Within transition-state theory on r²SCAN+rVV10 (no better than guessing on published processes), the initial uptake of tetrakis(dimethylamido)hafnium after the inhibitor bis(dimethylamino)dimethylsilane (100 Pa; a layer with a one-molecule gap in each cell wherever it stays) on uncovered W(110) vs. NH2/NH-terminated amorphous Si3N4 (4.3 and 4.3 per nm² respectively) (precursor at 10 Pa) (remark: this method missed its lab check on sticking probabilities; first steps on ideal surfaces, not a film's selectivity; one patch of a glass that a learned potential made; the slab has a lower form; this approach missed its lab check on selectivity; uptake on W(110) may be too high) is found to have a log10 of the uptake selectivity for W(110) over Si3N4 (ratio of rates) at 150 °C of 0.8, a log10 of the uptake selectivity for W(110) over Si3N4 (ratio of rates) at 250 °C of 2.3 and a log10 of the uptake selectivity for W(110) over Si3N4 (ratio of rates) at 350 °C of 3.5.